{"formula": "Cu₂LaSi₂Y", "sg": "P-3m1, trigonal", "case": "(11-20) slab, 6.2 Å thick layer", "xc": "HSE12s+SOC", "remark": "doubtful: it includes the strain energy of another functional's geometry", "surface energy [J m⁻²]": 1.55}
{"formula": "VMo2TaS8", "sg": "Imm2", "case": "neutral Ta-on-Mo antisite, 24-atom cell", "xc": "DFT (LDA)", "electronic density of states near the Fermi level (within about 0.4 eV) [states/eV per atom]": 0.495, "electron spin polarization in an energy window around E_F [%]": -2.25, "net μ_spin per cell [μ_B]": 1.702, "maximum site-projected spin moment [μ_B]": 0.604}
{"formula": "AlAs₈Ga₃Sr₆", "sg": "P1, triclinic", "xc": "DFT-PBEsol", "directional harmonic mean hole mass ⟨1/m_h*⟩⁻¹ [m0]": 0.216, "mixing enthalpy with respect to C2/c Sr₃Ga₂As₄ and C2/c Sr₃Al₂As₄ [meV atom⁻¹]": 0.205}
{"formula": "AlPd₃", "sg": "P4/mbm, tetragonal", "xc": "HISS", "electronic density of states near the Fermi level (within about 0.4 eV) [states/eV per atom]": 0.264}
{"formula": "Pd2P", "sg": "Fm-3m", "xc": "DFT-r2SCAN", "enthalpy of formation [eV/atom]": -0.44}
{"formula": "Ag₂Br₆NaSb", "sg": "R3, rhombohedral", "case": "neutral Vac_Ag defect (site 2 of 2), supercell of 30 atoms", "xc": "DFT-r2SCAN", "remark": "doubtful: the moment doesn't fit the electron count, so bands are partly filled on this k-mesh", "net μ_spin per cell [μ_B]": 0.780, "maximum site-projected spin moment [μ_B]": 0.090}
{"formula": "Hf₄S₂Se₅Te", "sg": "Pm, monoclinic", "case": "neutral Vac_Se defect (site 2 of 5), 48-atom supercell, referenced to the pure elements", "xc": "rMS-RPBEl", "remark": "doubtful: it includes the strain energy of another functional's geometry", "formation energy E_f [eV]": 2.93}
{"formula": "Al₃GaMg₂O₈", "sg": "R-3m, rhombohedral", "xc": "DFT-r2SCAN", "arithmetic mean of the Voigt and Reuss shear moduli [GPa]": 102.5, "VRH Young's modulus [GPa]": 262.5, "mixing enthalpy with respect to Fd-3m MgAl₂O₄ and Fd-3m MgGa₂O₄ [meV atom⁻¹]": 6.339, "VRH Poisson's ratio": 0.281, "isotropic aggregate V_P [km s⁻¹]": 9.149, "polycrystalline transverse sound velocity [km s⁻¹]": 5.051}
{"formula": "CaMgS₂", "sg": "Cmcm, orthorhombic", "case": "(001) slab, 10.9 Å thick layer", "xc": "HISS", "calculated electronic band gap [eV]": 4.67}
{"formula": "FeIn₂Y₆", "sg": "P-62m, hexagonal", "case": "neutral Vac_In defect, supercell of 27 atoms", "xc": "DFT-PBEsol", "average outward displacement of the defect's nearest neighbors [Å]": -0.098, "greatest distance moved by any host atom [Å]": 0.574}
{"formula": "AgAlS₂", "sg": "P3m1, trigonal", "case": "Co_Ag defect, sublattice concentration 1/9", "xc": "DFT-PBEsol", "energy of substitution [eV]": 1.35}
{"formula": "Hf₂In₃Ti₄", "sg": "C2/m, monoclinic", "xc": "DFT-PBEsol", "volume per atom [Å^3/atom]": 19.1}
{"formula": "InSbS", "sg": "C2/m", "case": "sheet, 1 layer", "xc": "rVV10", "average electron effective mass [m0]": 0.24}
{"formula": "F₂NP", "sg": "Cmc2₁, orthorhombic", "case": "Sn_P defect, sublattice concentration 1/8", "xc": "r2SCAN+D3(BJ)", "calculated maximum bandgap in the neighbourhood of the Fermi energy [eV]": 3.711, "calculated highest occupied to lowest unoccupied eigenvalue gap [eV]": 0.497}
{"formula": "PdNi4", "sg": "C2/m", "case": "(100) surface, 3.6 Å film", "xc": "PBEsol+SOC", "calculated electronic band gap [eV]": 0.00}
{"formula": "TiNbWRu", "sg": "Pmmm", "case": "neutral Ru vacancy, 32-atom cell", "xc": "DFT-r2SCAN", "average outward displacement of the defect's nearest neighbors [Å]": -0.043, "greatest distance moved by any host atom [Å]": 0.066}
{"formula": "Y3MnAl3Ge2", "sg": "P-62m", "case": "(10-10) surface, 11.9 Å film", "xc": "MS0", "remark": "not the ground state", "magnetization M [μB/atom]": 0.34}
{"formula": "BaPdSb₂", "sg": "P2₁/m, monoclinic", "xc": "DFT-PBEsol", "electronic density of states near the Fermi level (within about 0.4 eV) [states/eV per atom]": 0.377}
{"formula": "CoPt₃", "sg": "I4/mmm, tetragonal", "case": "Fe_Co defect, sublattice concentration 1/8", "xc": "DFT-HSE06", "electronic density of states near the Fermi level (within about 0.4 eV) [states/eV per atom]": 0.632, "electron spin polarization in an energy window around E_F [%]": -39.52, "net μ_spin per cell [μ_B]": 29.81, "maximum site-projected spin moment [μ_B]": 3.669}
{"formula": "Bi₂La₈Sb₅Si", "sg": "I-42d, tetragonal", "case": "pair in the far arrangement", "xc": "MACE-MPA-0 (machine-learned potential)", "defect–defect interaction energy (negative if attractive) [eV]": 0.004}
{"formula": "Mg₂SSe₄Zn₃", "sg": "P1, triclinic", "xc": "PET-MAD-S 1.6 (machine-learned potential)", "volume per atom [Å^3/atom]": 23.4}
{"formula": "Ba₂LaO₆Ru", "sg": "P-1, triclinic", "case": "Na_Ba defect, sublattice concentration 1/6", "xc": "LC-ωPBE", "remark": "not the ground state; doubtful", "calculated maximum bandgap in the neighbourhood of the Fermi energy [eV]": 5.300}
{"formula": "LaO₄Ta", "sg": "Cmc2₁, orthorhombic", "case": "Ir_Ta defect, sublattice concentration 1/4", "xc": "DFT-r2SCAN", "net μ_spin per cell [μ_B]": 2}
{"formula": "In₂La₆O", "sg": "Fm-3m, cubic", "case": "neutral Vac_In defect, 36-atom supercell, referenced to the pure elements", "xc": "PET-OMat-S (machine-learned potential)", "formation energy E_f [eV]": 2.70}